Compound, Space group, System, Functional, Remark, Result
CsLi2TaS4, I-42m, -, GGA-PBEsol, -, stiffness matrix element C33 38.69 GPa; stiffness matrix element C44 6.30 GPa; highest Γ-point phonon frequency of the simulation cell 428.4 cm^-1; Hill-averaged Poisson ratio 0.338; polycrystalline longitudinal sound velocity 3.241 km/s; isotropic aggregate VS 1.604 km/s
NaFeO6I, P312, -, MACE-MPA-0+D3(BJ) (machine-learned potential), -, lowest Γ-point phonon frequency excluding acoustic modes (imaginary reported as negative) 151.8 cm^-1
SrPbF₆ (strontium hexafluoroplumbate(IV)), Fm3̄m, -, r²SCAN, -, ΔHf -2.91 eV per atom
Rh₅Ta₃, Cmmm, (001) in-plane biaxial strain of +0.8%, LAK, -, average DOS within approximately ±0.2 eV of the Fermi level 0.633 states/eV per atom
AuPt₃Ca₂, R3̄m, -, HSE, -, ΔHf -0.90 eV per atom
AlHf₂, P6₃/mmc, -, LDA, without LO-TO splitting, ω_max(Γ) 311 cm^-1
PtSe₆Br₂, P1̄, -, rVV10, -, volume per atom 27.4 Å³ per atom
La3H2FCl6, Cm, -, rVV10, -, volume per atom 23.2 Å³ per atom
InSc₂N₃, I4/mmm, -, r²SCAN, without LO-TO splitting, ω_max(Γ) 588 cm^-1
IrV, Pmma, -, r²SCAN, -, average DOS within approximately ±0.2 eV of the Fermi level 1.299 states/eV per atom; average band velocity magnitude at EF 2.960 10⁵ m/s
AlSiS, R3̄m, at 1 GPa, rev-vdW-DF2, without LO-TO splitting, ω_max(Γ) 518 cm^-1
CoLaH₆, R3̄m, "(0001) biaxial strain, ε∥ = -1.5%, ε⊥ = 0", LDA, -, "total energy per atom referenced to zero strain 2.460 meV per atom; average in-plane normal stress (+ tensile, − compressive) -3.453 GPa"